We ran the mean of r²SCAN and BEEF-vdW on O2 on a one-atom-thick Ru overlayer on Re(0001) in the presence of 3/4 ML of O adatoms and found that its O2 dissociation barrier is 0.26 eV, its ΔE for dissociative adsorption of O2 is -3.39 eV and its initial work function before O2 adsorbs is 6.37 eV.
When O2 on bare Pt_ML/Ru(0001) is calculated with the mean of r²SCAN and BEEF-vdW, the O2 dissociation barrier is 0.90 eV, the ΔE for dissociative adsorption of O2 is -0.513 eV and the initial work function before O2 adsorbs is 5.60 eV.
We ran PET-MAD (a learned potential) on O2 on a monolayer of Cu on Pt(111), with oxygen at 3/4 ML and found that its O2 dissociation barrier is 0.00 eV and its ΔE for dissociative adsorption of O2 is -1.28 eV.
When O2 on monolayer tungsten supported on rhenium (0001) at a strain of -4.5% and an oxygen coverage of 3/4 monolayer is calculated with PET-MAD (a learned potential), the O2 dissociation barrier is 0.00 eV and the ΔE for dissociative adsorption of O2 is -8.76 eV.
When O2 on the Rh(111) surface strained by -2% with 1/2 monolayer of preadsorbed oxygen is calculated with PET-MAD (a learned potential), the O2 dissociation barrier is 0.00 eV and the ΔE for dissociative adsorption of O2 is -2.69 eV.
When O2 on Nb(110) at -2% strain, with oxygen at 1/4 ML is calculated with HSE06 (our DFT code), the O2 dissociation barrier is 0.039 eV, the ΔE for dissociative adsorption of O2 is -9.80 eV and the initial work function before O2 adsorbs is 4.54 eV.
When O2 on the bare Pt(111) surface strained by +2% is calculated with r²SCAN (VASP), the O2 dissociation barrier is 0.00 eV, the ΔE for dissociative adsorption of O2 is -2.80 eV and the initial work function before O2 adsorbs is 5.74 eV.
We ran PET-MAD (a learned potential) on O2 on the Os(0001) surface strained by -3% with 3/4 monolayer of preadsorbed oxygen and found that its O2 dissociation barrier is 0.00 eV and its ΔE for dissociative adsorption of O2 is -4.14 eV.
We ran r²SCAN (VASP) on O2 on a one-atom-thick Pd overlayer on Re(0001) in the presence of 1/4 ML of O adatoms and found that its O2 dissociation barrier is 1.1 eV, its ΔE for dissociative adsorption of O2 is -0.0879 eV and its initial work function before O2 adsorbs is 5.99 eV.
When O2 on a one-atom-thick Au overlayer on Hf(0001) in the presence of 1/4 ML of O adatoms is calculated with PET-MAD (a learned potential), the O2 dissociation barrier is 0.00 eV and the ΔE for dissociative adsorption of O2 is -4.94 eV.
We ran the mean of r²SCAN and BEEF-vdW on O2 on monolayer zinc supported on rhenium (0001) at a strain of -3.5% and an oxygen coverage of 1/4 monolayer and found that its O2 dissociation barrier is 0.00 eV, its ΔE for dissociative adsorption of O2 is -3.49 eV and its initial work function before O2 adsorbs is 5.73 eV.
We ran PET-MAD (a learned potential) on O2 on a one-atom-thick Rh overlayer on Ir(111) in the presence of 1/4 ML of O adatoms and found that its O2 dissociation barrier is 0.00 eV and its ΔE for dissociative adsorption of O2 is -4.84 eV.
When O2 on Co(0001) at +4% strain, bare is calculated with BEEF-vdW (Quantum ESPRESSO), the O2 dissociation barrier is 0.00 eV, the ΔE for dissociative adsorption of O2 is -5.01 eV and the initial work function before O2 adsorbs is 4.90 eV.
We ran PET-MAD (a learned potential, free layers: 2, layers: 4) on O2 on bare Zn_ML/Co(0001) and found that its O2 dissociation barrier is 0.00 eV and its ΔE for dissociative adsorption of O2 is -4.94 eV.
When O2 on Pd(111) in the presence of 1/2 ML of O adatoms is calculated with PET-MAD (a learned potential), the O2 dissociation barrier is 0.17 eV and the ΔE for dissociative adsorption of O2 is -1.13 eV.
When O2 on Ir(111) with 3/8 ML of preadsorbed O next to the pair is calculated with BEEF-vdW (Quantum ESPRESSO, free layers: 2, layers: 4), the O2 dissociation barrier is 0.25 eV, the ΔE for dissociative adsorption of O2 is -1.59 eV and the initial work function before O2 adsorbs is 6.19 eV.
We ran r²SCAN (our DFT code) on O2 on Ti(0001) in the presence of 1/4 ML of O adatoms and found that its O2 dissociation barrier is 0.00 eV, its ΔE for dissociative adsorption of O2 is -11.9 eV and its initial work function before O2 adsorbs is 4.29 eV.
We ran PET-MAD (a learned potential) on O2 on an adsorbate-free zinc monolayer supported on iridium (111) at a strain of -4.5% and found that its O2 dissociation barrier is 0.00 eV and its ΔE for dissociative adsorption of O2 is -5.79 eV.
When O2 on the W(110) surface strained by +2% with 1/4 monolayer of preadsorbed oxygen is calculated with PET-MAD (a learned potential), the O2 dissociation barrier is 0.00 eV and the ΔE for dissociative adsorption of O2 is -9.48 eV.
When O2 on monolayer osmium supported on cobalt (0001) at a strain of +8% and an oxygen coverage of 3/4 monolayer is calculated with PET-MAD (a learned potential), the O2 dissociation barrier is 0.00 eV and the ΔE for dissociative adsorption of O2 is -4.07 eV.
We ran the mean of r²SCAN and BEEF-vdW on O2 on a monolayer of Rh on Pt(111), with oxygen at 1/4 ML and found that its O2 dissociation barrier is 0.00 eV, its ΔE for dissociative adsorption of O2 is -3.65 eV and its initial work function before O2 adsorbs is 5.70 eV.
When O2 on Ni(111) in the presence of 1/2 ML of O adatoms is calculated with PET-MAD (a learned potential), the O2 dissociation barrier is 0.00 eV and the ΔE for dissociative adsorption of O2 is -2.67 eV.
When O2 on the bare Zn(0001) surface strained by +8% is calculated with PET-MAD (a learned potential), the O2 dissociation barrier is 0.00 eV and the ΔE for dissociative adsorption of O2 is -6.99 eV.
We ran the mean of r²SCAN and BEEF-vdW on O2 on Re(0001) with 3/8 ML of preadsorbed O next to the pair and found that its O2 dissociation barrier is 0.00 eV, its ΔE for dissociative adsorption of O2 is -6.02 eV and its initial work function before O2 adsorbs is 5.53 eV.
We ran PET-MAD (a learned potential) on O2 on 1 ML Pd/Pt(111) with 3/8 ML coadsorbed oxygen (distant from the pair) and found that its O2 dissociation barrier is 0.00 eV and its ΔE for dissociative adsorption of O2 is -2.55 eV.
When O2 on monolayer osmium supported on platinum (111) at a strain of -4.8% and an oxygen coverage of 3/4 monolayer is calculated with PET-MAD (a learned potential), the O2 dissociation barrier is 0.00 eV and the ΔE for dissociative adsorption of O2 is -4.90 eV.
We ran PET-MAD (a learned potential) on O2 on monolayer cadmium supported on tungsten (110) at a strain of +6% and an oxygen coverage of 1/4 monolayer and found that its O2 dissociation barrier is 0.00 eV and its ΔE for dissociative adsorption of O2 is -5.85 eV.
We ran PET-MAD (a learned potential) on O2 on a one-atom-thick Pd overlayer on Au(111) in the presence of 1/2 ML of O adatoms and found that its O2 dissociation barrier is 0.00 eV and its ΔE for dissociative adsorption of O2 is -2.13 eV.
When O2 on a monolayer of Cu on Ni(111), with oxygen at 1/4 ML is calculated with PET-MAD (a learned potential), the O2 dissociation barrier is 0.00 eV and the ΔE for dissociative adsorption of O2 is -1.65 eV.
When O2 on monolayer rhenium supported on osmium (0001) at a strain of -4.25% and an oxygen coverage of 3/4 monolayer is calculated with BEEF-vdW (Quantum ESPRESSO, free layers: 2, layers: 4), the O2 dissociation barrier is 0.41 eV and the ΔE for dissociative adsorption of O2 is -5.05 eV.
We ran HSE06 (VASP) on O2 on Ru(0001), with oxygen at 1/2 ML and found that its O2 dissociation barrier is 0.88 eV, its ΔE for dissociative adsorption of O2 is -3.30 eV and its initial work function before O2 adsorbs is 6.03 eV.
We ran r²SCAN (VASP) on O2 on Zr(0001), with oxygen at 1/2 ML and found that its O2 dissociation barrier is 0.00 eV, its ΔE for dissociative adsorption of O2 is -11.4 eV and its initial work function before O2 adsorbs is 4.07 eV.